Calculated properties

DFT (r2SCAN) run on GdYbRh2B2N2 (P4mm) finished: NN B–N separation = 1.44 Å, NN Rh–B separation = 2.19 Å, NN Yb–N separation = 2.30 Å, NN Gd–N separation = 2.32 Å
DFT (r2SCAN) run on Fe-Co-Ir compound Fe4CoIr7 (P-3m1) finished: NN Co–Ir separation = 2.60 Å, NN Fe–Ir separation = 2.61 Å
r²SCAN+rVV10 run on barium iridium gallium nitride Ba2IrGaN (P4/mmm) finished: NN Ir–N separation = 1.87 Å, NN Ba–N separation = 2.92 Å, NN Ba–Ga separation = 3.46 Å
r²SCAN+rVV10 run on thallium scandium protactinium telluride Tl4Sc3PaTe8 (R-3m) finished: NN Sc–Te separation = 2.96 Å, NN Pa–Te separation = 3.08 Å, NN Tl–Te separation = 3.34 Å
DFT (r2SCAN) run on Rb2NaAl3F12 (R-3m) finished: NN Al–F separation = 1.76 Å, NN Na–F separation = 2.29 Å, NN Rb–F separation = 2.85 Å
DFT (r2SCAN) run on ordered Hf0.5Zr0.5Co2 (F-43m) finished: d_NN(Co–Co) = 2.44 Å, NN Hf–Co separation = 2.87 Å, NN Zr–Co separation = 2.87 Å
DFT (r2SCAN) run on NiRu2Ga3 (P4/mmm) finished: NN Ni–Ga separation = 2.54 Å, NN Ru–Ga separation = 2.55 Å
DFT (r2SCAN) run on strontium nickel palladium phosphide SrNiPdP2 (I-4m2) finished: d_NN(P–P) = 2.34 Å, NN Ni–P separation = 2.41 Å, NN Pd–P separation = 2.41 Å, NN Sr–P separation = 3.15 Å
r²SCAN+rVV10 run on Rb2Mn2C12O12·2H2O (P2_1/c) finished: NN H–O separation = 0.97 Å, NN C–O separation = 1.24 Å, d_NN(C–C) = 1.40 Å, NN Mn–O separation = 2.07 Å, NN Rb–O separation = 2.76 Å
DFT (r2SCAN) run on Mg-Rh-Hg compound Mg2RhHg2 (I4/mmm) finished: NN Mg–Rh separation = 2.68 Å, NN Mg–Hg separation = 3.02 Å
DFT (r2SCAN) run on Ti-Tc-Cu compound Ti5Tc4Cu (P4/mmm) finished: NN Ti–Tc separation = 2.59 Å, NN Ti–Cu separation = 2.70 Å
r²SCAN+rVV10 run on thallium silver gold bromide TlAg2AuBr8 (P-1) finished: NN Au–Br separation = 2.46 Å, NN Ag–Br separation = 2.61 Å, NN Tl–Br separation = 2.69 Å
DFT (r2SCAN) run on niobium molybdenum boride Nb2MoB6 (P6/mmm) finished: d_NN(B–B) = 1.76 Å, NN Mo–B separation = 2.43 Å, NN Nb–B separation = 2.44 Å
DFT (r2SCAN) run on tantalum ruthenium carbide Ta2Ru6C (Fm-3m) finished: NN Ru–C separation = 2.01 Å, NN Ta–Ru separation = 2.78 Å
r²SCAN+rVV10 run on NaAg3VSe4 (P-43m) finished: NN V–Se separation = 2.42 Å, NN Ag–Se separation = 2.60 Å, NN Na–Se separation = 2.94 Å
r²SCAN+rVV10 run on C8H10N4NiO6 (P2_1/c) finished: NN O–H separation = 0.99 Å, NN N–H separation = 1.02 Å, NN C–H separation = 1.08 Å, NN C–O separation = 1.25 Å, d_NN(N–N) = 1.33 Å, NN C–N separation = 1.34 Å
DFT (r2SCAN) run on GeV4Se8 (Imm2) finished: NN V–Se separation = 2.40 Å, NN Ge–Se separation = 2.45 Å
r²SCAN+rVV10 run on C24H24O2S6 (P-1) finished: NN C–H separation = 1.08 Å, NN C–O separation = 1.21 Å, d_NN(C–C) = 1.38 Å, NN C–S separation = 1.72 Å
r²SCAN+rVV10 run on cesium sodium neptunium selenide Cs2Na2NpSe4 (C2/m) finished: NN Na–Se separation = 2.74 Å, NN Np–Se separation = 2.85 Å, NN Cs–Se separation = 3.59 Å
DFT (r2SCAN) run on TaFeCoSn (F-43m) finished: NN Fe–Sn separation = 2.65 Å, NN Ta–Co separation = 2.65 Å, NN Ta–Fe separation = 2.65 Å
r²SCAN+rVV10 run on C25H30Ag2B2F8N10O2 (P1) finished: NN O–H separation = 0.97 Å, NN C–H separation = 1.07 Å, NN C–N separation = 1.15 Å, d_NN(N–N) = 1.34 Å, NN B–F separation = 1.40 Å, NN Ag–N separation = 2.16 Å
DFT (r2SCAN) run on CsCaAsO4 (P21/m) finished: NN As–O separation = 1.69 Å, NN Ca–O separation = 2.35 Å, NN Cs–O separation = 2.93 Å
r²SCAN+U run on bismuth cobalt protactinium oxide BiCoPa2O8 (I-4) finished: NN Co–O separation = 1.93 Å, NN Pa–O separation = 2.16 Å, NN Bi–O separation = 2.28 Å
DFT (r2SCAN) run on Fe2RhSn (F-43m) finished: d_NN(Fe–Fe) = 2.65 Å, NN Fe–Rh separation = 2.65 Å, NN Fe–Sn separation = 2.65 Å